crystal & symmetry & system & method & result \\
\hline
anti-ThCr2Si2-type La$_2$BiO$_2$ & - & neutral vacancy on the Bi sublattice (V$_{\mathrm{Bi}}$), Bi-rich chemical potentials & r2SCAN & formation energy of the unrelaxed defect 1.50 eV \\
Sc$_2$RhB$_6$ & Pbam & neutral vacancy on the Rh sublattice (V$_{\mathrm{Rh}}$), Rh-rich chemical potentials & r2SCAN & formation energy of the unrelaxed defect 2.93 eV; change in net magnetic moment 0.0 μB \\